DFT results

Within r²SCAN+rVV10, the reaction O-H* + SiH2(NHtBu)2 → O-SiH2(NHtBu)* + tBuNH2 (first ligand exchange) on hydroxylated α-cristobalite SiO2(101) with 4.9 single silanols per nm² (periodic surface cell, 1.63 nm²) is found to have a ΔZPE‡ (transition state minus adsorbed state) of 0.02 eV, a difference in zero-point energy between the transition state and the separated reactants of 0.04 eV, a ΔZPE_ads before reaction of 0.02 eV and a zero-point correction to ΔE_rxn, from the separated reactants to the separated products of 0.05 eV.
Within r²SCAN+rVV10, the reaction Si-H* + SiH4 → Si-SiH3* + H2 (ligand exchange on a hydrogen-ended surface) on Si(100)-(2×1), with one H on each dimer atom (1.18 nm² cell) is found to have a zero-point correction to the barrier height measured from the adsorbed reactants of -0.06 eV, a zero-point vibrational energy (ZPVE) correction to the transition state energy with respect to the isolated reactants of -0.02 eV, a ZPE correction to E_ads (before reaction) of 0.04 eV and a zero-point vibrational energy (ZPVE) correction to the energy of reaction, from separated reactants to separated products of -0.11 eV.
Within r²SCAN+rVV10, the reaction Si-H* + Hf(NEtMe)4 → Si-Hf(NEtMe)3* + HNEtMe (ligand exchange on a hydrogen-ended surface) on Si0.5Ge0.5(100)-(2×1), with one H on each dimer atom (1.22 nm² cell) (remark: one random arrangement of the alloy) is found to have a ΔZPE‡ (transition state minus adsorbed state) of -0.03 eV, a difference in zero-point energy between the transition state and the separated reactants of -0.03 eV, a ΔZPE_ads before reaction of 0.01 eV and a zero-point correction to ΔE_rxn, from the separated reactants to the separated products of 0.13 eV.